Calculated properties

According to LAK on r2SCAN geometries, a Ga atom (bonded to 4 O; 3.83 Å from the defect) at an O vacancy (charge 0; the missing O was bonded to 2 Ga and 1 Zn; nearest metals Ga at 1.2 Å, Ga at 1.6 Å, Zn at 2.5 Å, Ga at 3.1 Å and Ga at 3.3 Å) in non-crystalline Ga-Zn oxide of metal composition Ga:Zn = 5:1 (remark: such values missed their lab check; a learned potential made the glass) has a ⁷¹Ga NMR quadrupolar coupling parameter C_Q of -12.2 MHz.

According to r2SCAN ΔSCF, an O atom (neighbours In at 2.11 Å (which has 6 O), In at 2.11 Å (4 O), In at 2.12 Å (5 O), In at 2.44 Å (6 O); 2.63 Å from the defect) at interstitial H (charge -1; as H on metal; nearest metals In at 1.8 Å, In at 1.9 Å, In at 3.0 Å, In at 3.4 Å and Zn at 3.7 Å) in amorphous In-Zn oxide (In:Zn = 2:1) (remark: not checked against measurements; a learned potential made the glass; usually not the lowest form at this charge; includes a lasting rearrangement of the glass; without the cell's charged background, about 0.2 eV higher per unit of positive charge) has an EB(O 1s) − ⟨EB(O 1s, defect-free film)⟩ of 0.11 eV.

At the HSE level, the complex formed by Ca on the Al site and Ge on the Al site in α-Al2O3 (R-3c) (in its lowest form at each charge) (remark: not checked against measurements) shows a P_min (q = 0), lowest principal value of the elastic dipole tensor Pij (P > 0 for expansion) of 15.3 eV, an intermediate principal elastic dipole component, charge 0 (sign convention: positive = expansive) of 24.0 eV and a maximum eigenvalue of the elastic dipole tensor Pij for q = 0 (positive = expansive) of 24.0 eV.

According to r2SCAN+rVV10, the etch step (*Si)3SiBr + Cl(g) → Si-Cl-Si, with the radical bridging the two atoms whose bond has parted (Cl• breaking the Si-Si back bond) on Si(111) capped by a monolayer of Br, one on each topmost Si (1.15 nm² cell) (remark: this method missed its lab check on barriers; a higher saddle may lie on the way; a lower path may exist; any barrier to the etchant's arrival is left out; semilocal DFT tends to lower or remove radicals' barriers; the saddle covers only a later part of the step; without the halogen atom's spin-orbit coupling) has an ETS relative to the separated reactants of 0.62 eV.

According to optB88-vdW//rev-vdW-DF2, atomic I adsorbed on Ni/Si-terminated NiSi(111) precovered with 7.8 Ni per nm² (1.16 nm² cell) (remark: the same calculation in rev-vdW-DF2 missed its lab check on clean surfaces) has a ΔE_ads (negative for stable adsorption) of -3.31 eV and an adsorption energy relative to that on the clean surface (positive = destabilized) of -0.51 eV.

According to HSE, Ca on the Sn site in cassiterite (SnO2) (charge +1, spin 3/2, about Cs symmetry, nucleus: O with 3 Sn at 2.04 to 2.12 Å, 2.8 Å from the atom with the most spin, mean of 2 alike) (remark: the ground state is unsure) has an isotropic hyperfine parameter a for ¹⁷O of -1.60 MHz, an electron–nuclear dipolar coupling constant T for ¹⁷O (A∥ = A_iso + 2T) of 1.63 MHz, a ¹⁷O NQCC of 6.34 MHz, an asymmetry parameter η of 0.36, an integrated spin magnetization in the atom's Voronoi volume of 0.049 electrons and a s contribution to the site's PAW-sphere spin magnetisation of 0.001 electrons.

According to PBEsol on HSE06 geometries, a Si dangling bond (backed by three O) with added OH (charge 0; 4.5 Å into the amorphous SiO2 from the interface; nearest its centre are O at 0.5 Å, H at 1.0 Å and Si at 1.3 Å) in a stack of Si(110)–SiO2 interface (remark: atoms' shifts narrowly missed their lab check; one small model of the interface) has a defect-induced initial-state Si 2p CLS of a single atom at 1.3 Å from the centre of the defect of 0.13 eV, a defect-induced initial-state O 1s CLS of a single atom at 2.2 Å from the centre of the defect of -0.04 eV, a defect-induced initial-state O 1s CLS of a single atom at 2.4 Å from the centre of the defect of -0.12 eV, a defect-induced initial-state O 1s CLS of a single atom at 2.5 Å from the centre of the defect of -0.12 eV, a defect-induced initial-state O 1s CLS of a single atom at 2.7 Å from the centre of the defect of 0.43 eV and a defect-induced initial-state O 1s CLS of a single atom at 3.2 Å from the centre of the defect of -0.16 eV.

According to rev-vdW-DF2, the saddle point for N migration into the Al/Ru-terminated (110) surface of RuAl (1.3 N atoms/nm², between its most stable site on the surface and that up to 2.15 Å deep) has a maximum host-atom displacement of 0.84 angstrom and an energy cost of distorting the host lattice of 1.54 eV.

At the r2SCAN+rVV10 level, the band of the Si-O stretch of O bonded to Hf and Si (mixed with the Hf-O stretch of O bonded to Hf and Si; one mode per cell) at the reacting site before the step O-HfI3* + H → O-HfI2* + HI (earlier: HfI4 binds at O-H and loses I as HI) on hydroxylated α-cristobalite SiO2(101) (single silanols, 4.9 OH/nm²) (1.6 nm² cell) (remark: such values missed their lab check in r2SCAN+rVV10) shows a harmonic normal-mode frequency of 1018 cm⁻¹ and a harmonic frequency of the deuterated isotopologue (D replacing H) of 1020 cm⁻¹.

According to transition-state theory with Eckart tunneling on ωB97M-V//ωB97X-D3(BJ), the gas-phase protolysis Ni(CH2CHCH2)Cp + HBr → Ni(CH2CHCH2)Br + CpH (remark: this method missed its lab check on rates) has a log₁₀[k∞(100 °C)/(cm³ molec⁻¹ s⁻¹)] of -21.4, a log₁₀[k∞(200 °C)/(cm³ molec⁻¹ s⁻¹)] of -19.7, a log₁₀[k∞(300 °C)/(cm³ molec⁻¹ s⁻¹)] of -18.6 and a log₁₀[k∞(400 °C)/(cm³ molec⁻¹ s⁻¹)] of -17.8.

At the LAK with a full core hole on r2SCAN geometries level, an O atom (neighbours Zn at 1.87 Å (which has 4 O), Ga at 1.88 Å (5 O), Zn at 1.95 Å (4 O)) in amorphous Ga-Zn oxide (Ga:Zn = 2:1) (defect-free, quenched sample 8, 1 eV broadening, energy scale calibrated to ZnO's measured peak) (remark: not checked against measurements; a learned potential made the glass) shows a peak absorption cross section at the oxygen K edge (1st peak out of 3) of 1.14 Mb, an oxygen K-edge photoabsorption cross section at peak 2 of 3 of 0.62 Mb and an O K-edge XANES peak cross-section (peak 3 of 3) of 0.39 Mb.

At the RPBE//r2SCAN+rVV10 level, the reaction AsH2C(CH3)3(g) → AsHC(CH3)3* + H* (dissociative adsorption; AsHC(CH3)3 goes to the Ga atom and H to the Sb atom) at two bonded surface atoms (bare Ga and bare Sb) on clean GaSb(110) (1.58 nm² cell) (remark: r2SCAN+rVV10 missed its lab check on barriers) shows a transition-state energy relative to the adsorbed state of 1.21 eV, a TS energy vs. separated reactants of 1.16 eV and an Ea,rev of 0.94 eV.

At the B2GP-PLYP-D3(BJ)//ωB97X-D3(BJ) level, the gas-phase dissociative electron attachment e⁻ + Zr(NMe2)3(O2CH) → Zr(NMe2)3⁻ + O2CH (remark: not checked against measurements) shows a thermochemical reaction threshold ΔE(0 K) of 5.72 eV.

At the DD-PBE0 on HSE06 geometries level, the complex formed by Sn on the Ge site and a H interstitial in zinc-blende Si0.5Ge0.5 (an ordered alloy, charge 0, spin 1/2, about C3v symmetry, nucleus: Si with 4 Ge at 2.40 Å, 6.14 Å from the atom with the most spin, mean of 3 alike) (remark: this charge is never the stable one; sensitive to the k-mesh) shows an integrated spin magnetization in the atom's Voronoi volume of 0.012 electrons.

At the optB88-vdW//rev-vdW-DF2 level, the reaction Ni(EtCp)2(g) + 2 SiH3N(CH3)2(g) → NiSi2(s) + 2 cyclo[C(CHCH3)CHCHCHCH](g) + 2/7 cyclo[C(CCH2)CHCHCHCH](g) + 2 HCN(g) + 57/7 H2(g) (remark: this method missed its lab check, putting depositions too far uphill) shows a ΔEel for the reaction of 6.18 eV, a reaction Gibbs energy at 200 °C with all gaseous species at partial pressures of 1 bar of -1.01 eV, a reaction Gibbs energy at 300 °C with all gaseous species at partial pressures of 1 bar of -2.20 eV and a reaction Gibbs energy at 400 °C with all gaseous species at partial pressures of 1 bar of -3.42 eV.

At the DD-PBE0 on HSE06 geometries level, the complex formed by Mn on the Ga site and Si on the Ga site in hexagonal GaN (charge 0, spin 5/2, about Cs symmetry, nucleus: Si with 4 N at 1.74 to 1.79 Å, part of the defect, 3.18 Å from the atom with the most spin) (remark: the isotropic part lacks core polarization) shows an isotropic ²⁹Si hyperfine parameter A_iso of -2.89 MHz and an anisotropic ²⁹Si hyperfine constant b (A∥ = a + 2b) of -0.49 MHz.